wurtzite GaN, Ni in an interstitial position (Ni_{i}), charge 0, atom: N with 1 Ni at 1.87 Å and 3 Ga at 1.88 to 1.96 Å, 1.9 Å from the defect by r²SCAN → ground-state partial charge on nitrogen from Bader analysis -1.53 e, shift in the QTAIM atomic charge of N from its value in the defect-free crystal 0.08 e